orthorhombic MgTi₃N₄ [#65] was studied in isotropic Eliashberg theory in r2SCAN, where its isotropic Eliashberg Tc (r2SCAN, SOC-corrected where applicable) equals 5.6 K.
cubic ordered Mg₀.₂₅Zn₀.₇₅Te [#215] was studied in r2SCAN+rVV10, where its modulus of elasticity in shear equals 21 GPa and its elastic modulus equals 54 GPa.
Within Boltzmann equation in r2SCAN, with Mg's mass set to 65.4, tetragonal ordered Mg₀.₅Zn₀.₅S [#115] (temperature: 300, mass of: Mg, mass: 65.4) is found to have an off-diagonal share of the phonon thermal conductivity at 300 K from r2SCAN Boltzmann transport with one atomic species assigned a different mass of 0.32 %, a four-phonon contribution to the total scattering rate of heat-carrying phonons at 300 K with one element's mass modified (BTE, r2SCAN) of 16.3 %, a κ-weighted median phonon MFP at 300 K with mass substitution on one element (Boltzmann transport, r2SCAN meta-GGA) of 244.6 nm, a lattice thermal conductivity along the a axis at 300 K from the Boltzmann transport equation in r2SCAN with the atomic mass of one element changed of 27.67 W/(m K), a κl,b (300 K, BTE, r2SCAN, mass substitution on one element) of 27.67 W/(m K) and a c-axis lattice thermal conductivity at 300 K from the Boltzmann transport equation in r2SCAN with the atomic mass of one element altered of 24.78 W/(m K).
Within r2SCAN+rVV10, the (001) surface of HgIn2Te2 [P21/m] is found to have a work function of 4.5 eV.
tetragonal AgCu₂SbTe₄ [#121] was studied in HSE06, where its ΔHf equals -0.2 eV atom⁻¹.
Within HSE06, orthorhombic barium nitridoborate (Ba₃B₂N₄) [#19] is found to have a net magnetization of 0.0 μB/atom.
pyrochlore bismuth tin oxide was studied in HSE06 with independent particles, where its Abbe number from the HSE06 band structure equals 23.6 and its HSE06 high-frequency dielectric constant in the independent-particle approximation equals 4.82.
cubic aluminum monophosphide (AlP) [#216] (temperature: 300, grain: 20) was studied in Boltzmann equation in PET-MAD, on a structure that the potential relaxed and DFT didn't, where its proportion of lattice thermal conductivity due to interband phonon tunnelling at 300 K (Boltzmann transport, machine-learned interatomic potential) equals 0.59 %, its relative contribution of four-phonon processes to the scattering of heat-carrying modes at 300 K, from the Boltzmann transport equation with a machine-learned potential equals 9.5 %, its thermal-conductivity-weighted median phonon mean free path at 300 K from the BTE with a machine-learning interatomic potential equals 185.1 nm, its lattice thermal conductivity κa at 300 K (Boltzmann transport, ML potential) equals 112.78 W/(m K), its MLIP-based phonon thermal conductivity in the b direction at 300 K from Boltzmann transport theory equals 112.78 W/(m K) and its c-axis κ_lat at 300 K from Boltzmann transport with a machine-learned force field equals 112.78 W/(m K). Measurements on it find a thermal conductivity of 0.9 W/(cm K) (zincblende) and a thermal conductivity of 92 W/(m K) (sphalerite, 300 K).
Within AMSET (on r2SCAN's bands), rhombohedral ordered Sr₀.₈Ca₀.₂O [#166] (wavelength: 248, thickness: 2000, diameter: 50, bias: 3, gap: HSE06, bands: semilocal) is found to have a μn (photodiode) of 43.3 cm2/V·s and a hole mobility in the photodiode of 6.6 cm2/V·s.
Within r2SCAN+U, monoclinic wolframite-type cupric tungstate [#13] is found to have a MFP above which phonons contribute half of κL at 300 K from the Boltzmann transport equation with r²SCAN+U of 27.9 nm and a four-phonon scattering fraction for heat-carrying modes at 300 K from the Boltzmann transport equation with r2SCAN+U of 7.6 %.
monoclinic ZrNbO₄ [#12] was studied in r2SCANh, of the electrons alone, at long wavelengths, where its birefringence equals 0.407 and its refractive index n equals 2.312.
hexagonal Mg₂Zr₃O₈ [#186] was studied in r2SCANh, of the electrons alone, at long wavelengths, where its birefringence equals 0.275 and its refractive index n equals 1.917.
Ti4Zn3Al [Pmmm] was studied in PBEsol, where its ΔHf equals -0.3 eV atom⁻¹.
tetragonal ordered Mg₀.₇₅Zn₀.₂₅O [#139] (bands: hse06, direction: fastest, kelvin: 300, field: 300, length: 50) was studied in ensemble Monte Carlo (on r2SCAN's valleys corrected by HSE06), where its maximum electron drift velocity equals 2.46 10⁷ cm/s, its E-field to attain 90% of max. electron velocity equals 510 kV/cm, its electron drift velocity at 300 kV/cm equals 1.70 10⁷ cm/s, its average energy per electron in an electric field of 300 kV/cm equals 0.086 eV, its transient electron drift velocity averaged over the initial 50 nm at 300 kV/cm equals 1.65 10⁷ cm/s and its electron mobility parallel to the electric field (Monte Carlo) equals 250 cm2/V·s.
Within r²SCAN, Sr4Cu3Mn2O4S4 [Ibam] (remark: the magnetic order is undecided) is found to have a net magnetization of 0.0 μB/atom.
Within r2SCANh, tetragonal BaSr₃Zr₄O₁₂ [#123] is found to have a net magnetization of 0.0 μB/atom.
hexagonal Zr₁₀Sn₃Bi₃ [#189] was studied in r2SCAN+rVV10, where its atomic volume equals 23 Å³ per atom.
Within HSE06, CaCuAs [Pnma] is found to have a theoretical E_gap of 0.6 eV.
trigonal LaCuTe₂ [#156] was studied in Boltzmann equation in the hybrid HSE06, where its relative coherence contribution to the lattice thermal conductivity at 300 K (BTE, HSE06) equals 3.00 %, its ratio of maximum to minimum directional lattice thermal conductivity at 300 K from the Boltzmann transport equation with HSE06 equals 1.21, its HSE06 Boltzmann-transport lattice thermal conductivity κl along the poorest-conducting direction at 300 K equals 1.99 W/(m K), its mean ratio of phonon linewidth to phonon frequency at 300 K from the Boltzmann equation with HSE06 force constants equals 2.70 %, its average lattice thermal conductivity at 300 K from the Boltzmann transport equation (HSE06) equals 2.27 W/(m K) and its κl,avg (HSE06, T = 300 K, grain size 20 nm) equals 0.920 W/(m K).
tetragonal Rb₂MgGeTe₄ [#121] was studied in r²SCAN, where its atomic volume equals 36 Å³ per atom.
Within r²SCAN, monoclinic Lu₂IrGe₂ [#12] is found to have a density of 11.69 g/cm³, an energy above the convex hull of competing phases of -6 meV atom⁻¹, an atomization energy per atom of 5.68 eV atom⁻¹ and a total density of states (TDOS) at EF of 0.36 per eV per atom.
Within r²SCAN, monoclinic CaLaMnTaO₆ [#7] is found to have a bulk modulus B of 152 GPa.
tetragonal Hg₂CdZnS₄ [#121] was studied in HSE06, on the structure from r2SCAN+rVV10, where its high-frequency dielectric constant (HSE06) equals 6.34.
Ta5W4 [I4/mmm] was studied in r²SCAN, where its atomic volume equals 17 Å³ per atom.